First-principles data

Q: What does PBEsol give for hexagonal ReB2?
A: The density of states within about 0.2 eV of the Fermi level is 0.211 states/eV per atom.

Q: What does PBE+U give for Au2MnSiO4 [Pc]?
A: The volume is 15.7 Å³/atom.